Within r2SCAN, a neutral Ce vacancy in CeCu2Si2 [I4/mmm] (25-atom cell, from the pure elements) is found to have a ΔE_f of 4.50 eV.

Within HSE06, a neutral N-site vacancy (site 5 of 5) in Ga8N7P [#8] (32-site supercell, all Δμ = 0 relative to the elemental phases) (remark: doubtful: it includes the strain energy of another functional's geometry) is found to have a ΔE_f of 3.61 eV.

A neutral Bi-site vacancy in CuSnBiSe3 [#11] (24-site supercell, all Δμ = 0 relative to the elemental phases) was studied in r²SCAN+rVV10, where its ΔE_f equals 1.12 eV.

A neutral Li interstitial in BeCd3Zn2Te6 [P1] (24-atom cell, from the pure elements) was studied in PET-MAD-S 1.6 (machine-learned potential), where its ΔE_f equals -0.49 eV.

A neutral Ru-site vacancy (site 1 of 2) in Nb5Ru3 [#123] (supercell of 32 atoms, under ruthenium-rich conditions) was studied in SevenNet-0 (machine-learned potential), where its ΔE_f equals 1.81 eV.

A neutral Se-site vacancy (site 2 of 7) in Cd5Zn3SSe7 [#160] (48-site supercell, all Δμ = 0 relative to the elemental phases) was studied in LDA (remark: doubtful: it includes the strain energy of another functional's geometry), where its ΔE_f equals 2.89 eV.

A neutral Ti-on-Al antisite defect in CuAlTiS4 [#74] (28-site supercell, all Δμ = 0 relative to the elemental phases) was studied in PBEsol, where its ΔE_f equals -1.18 eV.

A neutral interstitial O atom in Ti2CdC [#194] (32-site supercell, all Δμ = 0 relative to the elemental phases) was studied in MACE-MPA-0 (machine-learned potential), where its ΔE_f equals -3.79 eV.

A neutral Ga vacancy (site 1 of 5) in Ga5AlN5As [Cm] (36-atom cell, from the pure elements) was studied in HSE06 (remark: doubtful: it includes the strain energy of another functional's geometry), where its ΔE_f equals 1.43 eV.

Within PET-OMat-S (machine-learned potential), a neutral Fe-on-Ni antisite defect (site 4 of 4) in Fe4CoNi7 [#2] (24-site supercell, all Δμ = 0 relative to the elemental phases) is found to have a ΔE_f of 0.09 eV.

A neutral S vacancy (next to 2 Mo and 1 Ta) in ZrTa2MoS8 [Pmm2] (24-atom cell, from the pure elements) was studied in MACE-MPA-0 (machine-learned potential) (remark: doubtful: it includes the strain energy of another functional's geometry), where its ΔE_f equals 2.50 eV.

A neutral C-site vacancy (site 2 of 2) in W4C3 [#139] (supercell of 35 atoms, under carbon-rich conditions) was studied in PBEsol, where its ΔE_f equals -0.30 eV.